GW (G0W0@r2SCAN) gives Cd3ZnS4 in P-43m (start: r²SCAN) a calculated bandgap energy of 2.6 eV.

r²SCAN predicts that ReAlGe(103) in I4mm, no. 107 (remark: may be polar) has an E_surf of 2.3 J m-2.

r²SCAN gives Ca₃PtZn₂ in Pnma, no. 62 a heat of formation of -0.5 eV atom⁻¹.

Boltzmann equation in the hybrid HSE06 predicts that ScCrTeO6 in P-31c has a wave-like tunneling fraction of κL at 300 K from the Boltzmann transport equation with HSE06 of 2.19 % and a HSE06 average phonon linewidth-to-frequency ratio at 300 K of 0.8 %.

r²SCAN predicts that AuScS₂ in R3̄m, no. 166 has a net magnetization of 0.0 μ_B/atom.

r²SCAN predicts that calcite-type CdCO₃ has a r2SCAN Boltzmann-transport lattice thermal conductivity κl along the best-conducting direction at 300 K of 4.48 W m⁻¹ K⁻¹.

r²SCAN gives K3GdI6 in P21/c a heat of formation of -1.7 eV atom⁻¹.

r2SCAN+rVV10 gives La₅ZnTe₄ in I4/m, no. 87 a bulk modulus B0 of 57 GPa.

r²SCAN gives Ag₂HfTe₃ in C2/m, no. 12 a V/N of 28 Å³/atom.

strained cells' levels (r2SCAN, without spin-orbit coupling) predicts that TiSn9O20 in C2/m has a DP constant for holes of 1.5 eV.

r2SCAN, from the Fermi surface predicts that MoPd₃ in R3̄m, no. 166 has a directionally averaged Drude plasma energy of 6.57 eV.

HSE06 predicts that Li₃Ni₅O₁₀ in P1, no. 1 (remark: without scattering by spins, k-mesh untested) has a HSE06 lattice thermal conductivity in the a direction at 300 K from the phonon BTE of 12.10 W m⁻¹ K⁻¹, a lattice thermal conductivity along the b axis at 300 K from the Boltzmann transport equation with HSE06 of 5.88 W m⁻¹ K⁻¹, a c-axis lattice thermal conductivity at 300 K from the Boltzmann transport equation with HSE06 of 6.99 W m⁻¹ K⁻¹, an orientation-averaged phonon thermal conductivity at 300 K excluding phonon-isotope scattering (BTE with the HSE06 hybrid functional) of 9.39 W m⁻¹ K⁻¹ and a κL along the highest-κL direction (BTE, HSE06, 300 K) of 13.37 W m⁻¹ K⁻¹.

the Boltzmann equation for a metal (r2SCAN, scaled by Ziman's formula, with PBEsol's spin-orbit correction) gives Ta₂MoS₆ in Cm, no. 8 a Ziman resistivity ρe-ph at T = 77 K (r²SCAN plus SOC correction, if any) of 36.74 μΩ-cm.

r²SCAN gives Ba3Y2O6 in I4/mmm a net magnetization of 0.0 μ_B/atom.

r2SCAN+rVV10 gives full-Heusler Fe₂TiSi a net magnetization of 0.0 μ_B/atom.

r²SCAN predicts that Ag₄Zn₃Al₂ in P1̄, no. 2 has a current spin polarization P (majority minus minority) of 0.00 %, a minimum directional plasma frequency of 6.34 eV, a maximum plasma frequency over all directions of 7.36 eV, a product of bulk resistivity and electron mean free path of 12.9 10⁻¹⁶ Ω m², a best-axis resistivity scaling figure of merit ρ0 × λ of 11.9 10⁻¹⁶ Ω m² and a ρ × λ (worst-case axis) of 14.3 10⁻¹⁶ Ω m².

r²SCAN predicts that PdZn₂ in Cmm2, no. 35 has a shear modulus G of 51 GPa and an elastic modulus of 137 GPa.

G0W0@r2SCAN predicts that Tl₂TiO₃ in Pnma, no. 62 has a calculated smallest vertical QP gap minus fundamental QP gap (G₀W₀ without e–h interaction) of 0.00 eV.

r2SCAN+rVV10 gives Th₃Bi₂As in C2/m, no. 12 a heat of formation of -1.0 eV atom⁻¹.

PBEsol predicts that Ba₂Al₂O₅ in Pbca, no. 61 (temperature: 300) has a largest principal value of the PBEsol BTE lattice thermal conductivity tensor at 300 K of 1.83 W m⁻¹ K⁻¹, a PBEsol-BTE mean phonon thermal conductivity at 300 K neglecting phonon-isotope scattering of 1.42 W m⁻¹ K⁻¹, a 4ph share of the total scattering rate of heat-carrying phonons in a PBEsol phonon BTE calculation at 300 K of 13.2 %, a thermal-conductivity-weighted median phonon mean free path Λ50 at 300 K (Boltzmann transport, PBEsol) of 9.0 nm, an a-axis lattice thermal conductivity at 300 K (BTE, PBEsol) of 1.83 W m⁻¹ K⁻¹ and a PBEsol phonon thermal conductivity in the b direction at 300 K from Boltzmann transport theory of 0.81 W m⁻¹ K⁻¹.

r²SCAN predicts that CoPt₂Al₄ in R3̄m, no. 166 has a largest atomic magnetic moment of 0.90 Bohr magnetons, a saturation magnetization of 0.00 T, a magnitude of the spin polarization at the Fermi level of 0.00 % and a FM stabilisation energy against the most favourable competing order of -25 meV per magnetic atom.

r2SCAN, for the best-conducting or the mean polarisation predicts that ThCo₂Al₁₀ in Cmcm, no. 63 (remark: above a zero of ε1 at 1.10 eV that is too damped to count) has a lowest plasmon energy for the most conductive or the average polarisation of 16.62 eV.

perturbation theory (r2SCAN) predicts that columbite-type MgV₂O₆ in Pbcn, no. 60 has a high-frequency dielectric constant used as input to AMSET of 5.6.

r²SCAN gives Zr₂Te₃ in P3̄1c, no. 163 a bulk modulus B0 of 54 GPa.